## vacant Si site near the boundary between Si4O5N2 and a Si(001) substrate, 3.4 Å into the Si from interface 1, at a site bonded to 4 Si
DFT-HSE06 results
remark: one site in one model; a nearby site is lower; a lower state of another sort isn't counted; a broken-symmetry spin state; this method missed its lab check
thermodynamic transition level ε(0/-1) relative to the valence band maximum of amorphous Si4O5N2: 3.23 eV
depth of the (0/-1) defect level below the conduction band edge of amorphous Si4O5N2: 2.77 eV